orthorhombic CdMn3Ti2O8 [P2221] / r²SCAN+U / formation energy: -2.47 eV/atom
monoclinic ZrTa2C2 [Cm] / r2SCAN meta-GGA / formation energy: -0.71 eV/atom